Calculated properties

| formula | case | functional | remark | result |
|---|---|---|---|---|
| a-In–Ga–Zn–O with cation ratio In:Ga:Zn = 1:2:1 | O atom (bonded to 1 In, 1 Ga and 1 Zn at 1.80 to 2.06 Å), defect-free, quenched sample 3 | r2SCAN meta-GGA | such values missed their lab check; a learned potential made the glass | oxygen-17 quadrupolar coupling C_Q 5.23 MHz; asymmetry parameter η of the electric field gradient tensor 0.14 |
| amorphous InGaZnO4 | O atom (bonded to 2 In and 1 Ga; 3.03 Å from the defect) at an O vacancy holding one H (charge -1; as H on metal; the missing O was bonded to 3 In and 1 Zn; nearest metals Zn at 1.6 Å, In at 1.9 Å, In at 2.4 Å, In at 2.4 Å and Ga at 3.5 Å) | r2SCAN meta-GGA | such values missed their lab check; a learned potential made the glass; metals trap two of the electrons, and in HSE06 such forms are almost never as stable as charge +1 | oxygen-17 quadrupolar coupling C_Q 5.65 MHz; asymmetry parameter η of the electric field gradient tensor 0.12 |
| amorphous In-Ga-Zn oxide (In:Ga:Zn = 1:3:2) | O atom (bonded to 1 In, 1 Ga and 1 Zn; 3.44 Å from the defect) at interstitial H (charge +1; as a hydroxyl; nearest metals Ga at 2.5 Å, Zn at 2.6 Å, Zn at 2.6 Å, Zn at 2.7 Å and Zn at 2.7 Å) | LAK on r²SCAN geometries | such values missed their lab check; a learned potential made the glass | oxygen-17 quadrupolar coupling C_Q 2.02 MHz |
| a-In–Ga–Zn–O with cation ratio In:Ga:Zn = 2:1:2 | O atom (neighbours Zn at 1.99 Å (which has 3 O), Zn at 2.00 Å (4 O), Zn at 2.01 Å (5 O), In at 2.27 Å (5 O); 2.97 Å from the defect) at an O vacancy holding one H (charge -1; as H on metal; the missing O was bonded to 1 In, 1 Ga and 1 Zn; nearest metals Ga at 1.9 Å, Zn at 1.9 Å, In at 2.2 Å, In at 3.5 Å and Ga at 3.5 Å) | HSE06 on r²SCAN geometries | such values missed their lab check; a learned potential made the glass; it may ionize in a larger cell; metals trap two of the electrons, and in HSE06 such forms are almost never as stable as charge +1 | oxygen-17 quadrupolar coupling C_Q -3.43 MHz; asymmetry parameter η of the electric field gradient tensor 0.70 |